{"compound": "acac loss from adsorbed CoO(acac), giving CoO* + acac*, on Co(0001)", "system": "acac: acetylacetonate", "method": "optB88-vdW//rev-vdW-DF2", "remark": "the same calculation in rev-vdW-DF2 missed its lab check; the saddle has no imaginary mode on a rigid slab", "barrier height from the adsorbed reactant to the transition state [eV]": 0.90}
{"compound": "the reaction cyclo[CH2CH2CH2CH2CHCH]* → cyclo[CH2CH2CH2CHCHCH]* + H* on Al-terminated RuAl(100)", "method": "RPBE//rev-vdW-DF2", "barrier height from the adsorbed reactant to the transition state [eV]": 0.85, "energy of the activated complex relative to the reactant in the gas phase [eV]": 0.90}
{"compound": "elementary step CH3C(C)CHCCH3* + * → CH3C(C)CHCCH2* + H* on Ru(0001)", "method": "r2SCAN+rVV10//rev-vdW-DF2", "remark": "the same calculation in rev-vdW-DF2 missed its lab check", "barrier height from the adsorbed reactant to the transition state [eV]": 0.37}
{"compound": "the reaction AlH3(N(CH3)3)* → AlH2(N(CH3)3)* + H* on Al/Ni-terminated NiAl(110) precovered with 8.5 CO per nm²", "system": "0.94 nm² cell", "method": "optB88-vdW//rev-vdW-DF2", "remark": "the same calculation in rev-vdW-DF2 missed its lab check on clean surfaces' barriers; the saddle has no imaginary mode on a rigid slab; the layer rearranges into a higher form than its reference, and a lower one may exist", "barrier height from the adsorbed reactant to the transition state [eV]": 0.17, "energy of the activated complex relative to the reactant in the gas phase [eV]": -0.75, "change in apparent activation energy relative to the clean surface, both measured from the gas phase [eV]": 0.97}